Calculated properties

Ti2CN in Pmmn, (010) surface, 8.5 Å film / PBEsol / surface energy σ: 1.61 J/m^2
D019 WIr3, (0001) slab, thickness t = 11.0 Å / PBEsol / surface energy σ: 2.95 J/m^2
NbO in Pm-3m, (110) surface, 13.8 Å film / PBEsol / surface energy σ: 2.42 J/m^2
rhombohedral Ag3 Cu4 Pt1 in R3m, (11-20) slab, thickness t = 6.8 Å / PBEsol / surface energy σ: 1.48 J/m^2
orthorhombic N3 Nb2 Ta1 in Amm2, (010) slab, thickness t = 7.4 Å / PBE / surface energy σ: 2.92 J/m^2
L12 MgAg3 in Pm-3m, (111) surface, 4.7 Å film / PBEsol / surface energy σ: 0.95 J/m^2
orthorhombic WC (tungsten carbide) in Cmcm, (001) slab, thickness t = 5.9 Å / PET-OMAD-S (machine-learned potential) / surface energy σ: 3.28 J/m^2; vs experiment: WC (P-6m2): mean surface energy = 2.8 J/m²
tetragonal ordered CdS0.5Se0.5 in P4/mmm, (110) slab, thickness t = 10.9 Å / LDA / surface energy σ: 0.40 J/m^2
tetragonal Ga5 Mo2 in P4/mbm, (100) slab, thickness t = 4.6 Å / PET-OMat-S (machine-learned potential) / surface energy σ: 1.34 J/m^2
tetragonal Ni1 Ru1 in P4/mmm, (110) slab, thickness t = 10.9 Å / RPBE (remark: doubtful: it includes the strain energy of another functional's geometry) / surface energy σ: 2.41 J/m^2
Ta2AsP in P-6m2, (11-20) surface, 8.3 Å film / PET-OMat-S (machine-learned potential) / surface energy σ: 2.04 J/m^2
trigonal Ag2 In3 in P-3m1, (0001) slab, thickness t = 11.7 Å / MACE-MPA-0 (machine-learned potential) / surface energy σ: 0.45 J/m^2
cubic Al1 Sc3 in Pm-3m, (111) slab, thickness t = 10.1 Å / PBEsol / surface energy σ: 1.40 J/m^2
HfTiN in Pmn21, (100) surface, 7.9 Å film / PBE / surface energy σ: 2.40 J/m^2
hexagonal Ag1 Al1 in P-6m2, (11-20) slab, thickness t = 8.9 Å / PBE+D3(BJ) (remark: doubtful: it includes the strain energy of another functional's geometry) / surface energy σ: 1.34 J/m^2
alpha-cristobalite GeO2 in P41212, (001) surface, 9.0 Å film / PBEsol / surface energy σ: 1.54 J/m^2
CoNiSi2 in Pmc21, (010) surface, 17.5 Å film / PBE / surface energy σ: 2.92 J/m^2
hexagonal Hg1 Sb1 Te2 in P-6m2, (11-20) slab, thickness t = 10.3 Å / PBEsol (remark: doubtful: it includes the strain energy of another functional's geometry) / surface energy σ: 0.00 J/m^2
FeB-type titanium monosilicide, (100) slab, thickness t = 12.9 Å / WC (remark: doubtful: it includes the strain energy of another functional's geometry) / surface energy σ: 2.68 J/m^2
InGaPAs in P3m1, (11-20) surface, 6.2 Å film / PET-OMAD-S (machine-learned potential) / surface energy σ: 0.62 J/m^2
orthorhombic Fe1 S1 Te1 in Pmn21, (100) slab, thickness t = 5.4 Å / PET-OMat-S (machine-learned potential) / surface energy σ: 0.75 J/m^2
hexagonal zinc telluride in P63mc, (10-10) slab, thickness t = 11.3 Å / PBE+D3 / surface energy σ: 0.41 J/m^2; vs experiment: ZnTe (F-43m): surface energy = 0.56 J/m² ((110) face, fracture energy, fracture experiments)
fluorite-type lutetium dihydride, (110) slab, thickness t = 8.8 Å / LDA (remark: doubtful: it includes the strain energy of another functional's geometry) / surface energy σ: 1.54 J/m^2
orthorhombic Co1 Ge1 Pt1 Si1 in Pmn21, (100) slab, thickness t = 7.0 Å / PW91 (remark: doubtful: it includes the strain energy of another functional's geometry) / surface energy σ: 1.77 J/m^2